With r²SCAN, we obtain for an O atom (bonded to 1 Ga and 2 Zn; 3.33 Å from the defect) at an O vacancy holding two H (charge 0; as two H on metals; the missing O was bonded to 1 Ga and 2 Zn; nearest metals Ga at 1.8 Å, Zn at 2.0 Å, Zn at 2.8 Å, In at 2.9 Å and Ga at 3.7 Å) in amorphous InGaZnO4 of low density (4.75 g/cm³) (remark: not checked against measurements; a learned potential made the glass; with the core hole its sign may differ) an initial-state oxygen 1s core-electron binding energy minus its mean value in the film without defects of -0.38 eV and a change in the atom's initial-state O 1s binding energy on introducing the defect of 0.02 eV.